Computed values

compound  case  theory  remark  ΔZPE of the forward barrier for H [eV]  zero-point vibrational energy (ZPVE) correction to the forward barrier height, deuterium case [eV]  zero-point contribution to the barrier of the back reaction with hydrogen [eV]  zero-point correction to the reverse barrier with deuterium [eV]  ZPE(final state) − ZPE(initial state), H isotope [eV]  difference in zero-point energy between products and reactants, with deuterium [eV]
oxygen vacancy (V_O) close to the interface between amorphous HfO2 and amorphous In3GaZn2O8  0.5 Å into the amorphous In3GaZn2O8 from interface 1, total charge 0, reaction: the O vacancy + H2 → 2 H on its cations  r²SCAN  one path at one site in one model; only H's modes are counted; not checked against measurements  -0.142  -0.101  -0.083  -0.058  -0.060  -0.042
Si dangling bond backed by two C and one N near the nitrided SiO2/4H-SiC(11-20) interface  0.6 Å into the 4H-SiC from interface 1, total charge 0, reaction: Si-H → bare Si + H on a nearby anion  r²SCAN  one path at one site in one model; the products have a lower arrangement; only H's modes are counted; the same calculation in HSE06 missed its lab check  -0.074  -0.053  -0.164  -0.116  0.090  0.064